At the DFT-HSE06 level, PtNi₅ (space group P-3m1, #164) shows a calculated band gap of 0.00 eV. At the DFT-PBEsol level, a GdVO₄(100) slab (space group I4₁/amd, #141) (thickness t = 3.6 Å) shows a surface energy of 0.61 J/m². According to PET-OMAD-S (machine-learned potential), Lu₂W₃O₁₂ (space group C2/c, #15) has a volume of 13.1 Å³ per atom. According to DFT-r2SCAN, the Ga_Fe defect in cubic perovskite SrFeO₃ (sublattice concentration 1/7) has a substitution energy of -0.38 eV. At the DFT-r2SCAN level, a neutral Mn-on-Y antisite defect in Y2CrMnO6 (space group P21/c, monoclinic) (40-site supercell) (remark: not the ground state) shows a calculated widest gap near the Fermi level of 0.342 eV and a calculated gap between filled and empty levels of 0.000 eV. According to PET-OMat-S (machine-learned potential), Mn4Ru4Rh4Si3Ge (space group P-43m) has a bulk modulus of 214 GPa. At the EAM (force field) level, Fe8CoPt5Ni2 (space group P-1) (far pair) (remark: doubtful: the cell, or its vacuum, may be too small for this result) shows an interaction energy of the pair (negative for attraction) of 0.003 eV. At the r2SCAN+SOC level, a Ti₅Se₄(001) slab (space group I4/m, #87) (thickness t = 5.1 Å) shows a density of states within about 0.2 eV of the Fermi level of 0.842 states/eV per atom. At the DFT-PBEsol level, a Co₅Ni(10-10) slab (space group P-62m, #189) (thickness t = 3.7 Å) shows a work function of 4.51 eV. According to DFT-r2SCAN, the (110) surface of La5Ga2 (space group Ibam) (14.0 Å film) has a density of states within about 0.2 eV of the Fermi level of 1.087 states/eV per atom. At the DFT-r2SCAN level, a CuIn₃(110) slab (space group P2₁/m, #11) (thickness t = 10.6 Å) shows a work function of 4.01 eV. According to HISS, a freestanding sheet of GeAs₂Te₄ (space group R-3m, #166) (1 layer thick) has a calculated smallest direct gap of 0.936 eV and a hole mass (harmonic mean over directions) of 0.143 m_e.